First-principles data

Within GGA-PBEsol, the (100) surface of Ge4S3Se5 (C2) (10.2 Å film) is found to have a computed band-gap energy of 1.26 eV.
rhombohedral Ti2Hf3CN4 (R3m) was studied in GGA-PBE, where its near-Fermi-level density of states (DOS, window half-width ≈ 0.4 eV) equals 0.330 states/eV per atom.
Within r²SCAN, the (0001) facet of rhombohedral InScO3 (R-3) (film 4.8 angstroms in thickness) is found to have a mean nearest-neighbour distance of 2.015 angstrom, a slab thickness between the outermost nuclei of 3.178 angstrom and a shortest interatomic distance of 1.993 angstrom.
A neutral Sc-on-Al antisite in rhombohedral ScAlO3 (scandium aluminate) (R32) (40-atom simulation cell) was studied in r2SCAN+rVV10, where its computed largest Eg near the Fermi energy equals 4.922 eV and its computed ε(lowest unoccupied) − ε(highest occupied) equals 4.922 eV.
Within mBJ, Nb on the Ti site in tetragonal TiNiSn (titanium nickel tin) (I-4m2) (+0.75% equibiaxial strain parallel to (001), Nb doping level 25%) is found to have a computed largest Eg near the Fermi energy of 0.477 eV and a computed ε(lowest unoccupied) − ε(highest occupied) of 0.000 eV.
The (010) facet of orthorhombic Ga3PAsSb (Imm2) (film 4.1 angstroms in thickness) was studied in WC (remark: doubtful: it includes the strain energy of another functional's geometry), where its surface energy per unit area equals 0.57 J/m2.
Within GGA-PBE, the (010) facet of orthorhombic MoW5 (Cmmm) (film 6.8 angstroms in thickness) is found to have a mean nearest-neighbour distance of 2.697 angstrom, a slab thickness between the outermost nuclei of 4.369 angstrom and a shortest interatomic distance of 2.689 angstrom.
Within GGA-PBE, the (110) facet of cubic GaRuZrMg (F-43m) (film 6.8 angstroms in thickness) is found to have a near-Fermi-level density of states (DOS, window half-width ≈ 0.2 eV) of 0.746 states/eV per atom.